DFT results

[r2SCAN+rVV10 with HSE06 band edges] Ba2CaWO6(101) with an As2Te3(100) overlayer: Ev(As2Te3) - Ev(Ba2CaWO6) = 0.951 eV, Ec(As2Te3) - Ec(Ba2CaWO6) = -2.63 eV
[r2SCAN+rVV10 with HSE06 band edges] F-43m TiPtGe(100) on F-43m GaAs(100), fit 2: Ev(TiPtGe) - Ev(GaAs) = 0.148 eV, Ec(TiPtGe) - Ec(GaAs) = 0.347 eV
[r2SCAN+rVV10 with HSE06 band edges] GaAs(110) with a ScAuSn(110) overlayer: Ev(ScAuSn) - Ev(GaAs) = 0.803 eV, Ec(ScAuSn) - Ec(GaAs) = -0.347 eV
[r2SCAN+rVV10 with HSE06 band edges] CdSiAs2(101) with a SiC(110) (F-43m) overlayer: Ev(SiC) - Ev(CdSiAs2) = -1.06 eV, Ec(SiC) - Ec(CdSiAs2) = -0.295 eV
[r2SCAN+rVV10 with HSE06 band edges] Ge(100) with a Pr2O2Se(01-11) overlayer, fit 2 (remark: 4f levels left out): Ev(Pr2O2Se) - Ev(Ge) = -2.21 eV, Ec(Pr2O2Se) - Ec(Ge) = 0.121 eV
[r2SCAN+rVV10 with HSE06 band edges] CaI2(0001) with a GaP(111)B overlayer: Ev(GaP) - Ev(CaI2) = 2.47 eV, Ec(GaP) - Ec(CaI2) = 0.406 eV
[r2SCAN+rVV10 with HSE06 band edges] AlAs(110) with a PtF4(110) overlayer: Ev(PtF4) - Ev(AlAs) = -1.39 eV, Ec(PtF4) - Ec(AlAs) = -0.0717 eV
[r2SCAN+rVV10 with HSE06 band edges] Ag3PS4(010) with a BaSnF6(11-20) overlayer: Ev(BaSnF6) - Ev(Ag3PS4) = -4.91 eV, Ec(BaSnF6) - Ec(Ag3PS4) = 0.549 eV
[r2SCAN+rVV10 with HSE06 band edges] AgAlTe2(110) with a trigonal Pr2O3(01-11) overlayer (remark: 4f levels left out): Ev(Pr2O3) - Ev(AgAlTe2) = -2.26 eV, Ec(Pr2O3) - Ec(AgAlTe2) = 0.971 eV
[r2SCAN+rVV10 with HSE06 band edges] RbHoS2(11-20) with a GaP(110) overlayer, fit 2 (remark: 4f levels left out): Ev(GaP) - Ev(RbHoS2) = 0.863 eV, Ec(GaP) - Ec(RbHoS2) = -0.0797 eV
[r2SCAN+rVV10 with HSE06 band edges] Fddd RuGa2(010) on P-3m1 Ge2Sb2Te5(0001): Ev(RuGa2) - Ev(Ge2Sb2Te5) = 0.608 eV, Ec(RuGa2) - Ec(Ge2Sb2Te5) = 0.865 eV
[r2SCAN+rVV10 with HSE06 band edges] CuGaS2(101) with a BaTiF6(11-20) overlayer: Ev(BaTiF6) - Ev(CuGaS2) = -5.52 eV, Ec(BaTiF6) - Ec(CuGaS2) = -1.06 eV
[r2SCAN+rVV10 with HSE06 band edges] InGaN2(010) [wurtzite (10-10)] with a Nb2O5(100) overlayer: Ev(Nb2O5) - Ev(InGaN2) = -1.80 eV, Ec(Nb2O5) - Ec(InGaN2) = 0.717 eV
[r2SCAN+rVV10 with HSE06 band edges] KHoS2(0001) with a SrSi6N8(010) overlayer (remark: 4f levels left out): Ev(SrSi6N8) - Ev(KHoS2) = -2.85 eV, Ec(SrSi6N8) - Ec(KHoS2) = -1.59 eV
[r2SCAN+rVV10 with HSE06 band edges] ZnPdF6(12-32) with a BaSnF6(11-20) overlayer: Ev(BaSnF6) - Ev(ZnPdF6) = -0.734 eV, Ec(BaSnF6) - Ec(ZnPdF6) = 3.12 eV
[r2SCAN+rVV10 with HSE06 band edges] monoclinic HfZrO4(001) [ferroelectric hafnia (100)] with a SrCaSn(100) overlayer: Ev(SrCaSn) - Ev(HfZrO4) = 5.06 eV, Ec(SrCaSn) - Ec(HfZrO4) = -0.0382 eV